diffusion of the Al self-interstitial along the Σ3 (112)[1-10] symmetric tilt grain boundary in CsCl-type IrAl was studied in r²SCAN (remark: not checked against measurements), where its energy of the defect at the boundary minus that of the same defect in bulk IrAl equals -2.92 eV.